crystal  symmetry  case  functional  result  expt.
Zn3Al6SiP4Se8  I-42m  (001) face  r²SCAN  surface energy 0.5 J/m²  -
Li2Y14SnSi15  Pmm2  -  r²SCAN  elongation of the Wulff shape 1.22; flatness of the Wulff polyhedron 1.5; fraction of the Wulff shape covered by the predominant {hkl} family 43 %; area-averaged γ of the equilibrium crystal shape (ECS) 0.91 J/m²; formation energy of a 5 nm nanoparticle -0.627 eV per atom; Wulff shape sphericity Ψ 0.83  -
ReBr3  R-3m  -  r2SCAN+rVV10  D_calc 5.93 g/cm³; energy relative to competing phases -70 meV/atom; cohesive energy 3.55 eV per atom  ReBr3 (phase not stated): density 6.1 g/cm³, cohesive energy 3.33 eV per atom (heats of formation)
(AsF5)15(PF5)  P-6m2  -  rev-vdW-DF2  D_calc 3.07 g/cm³; energy relative to competing phases 0 meV/atom  -